When Sc4BiTeS2 [Pmmm] is calculated with DFT (PBEsol) (remark: doubtful: the cell and its end members may not have kept one structure), the mixing energy relative to Sc4BiS3 and Sc4BiTe3 in the Pmmm structure is 122.9 meV/atom.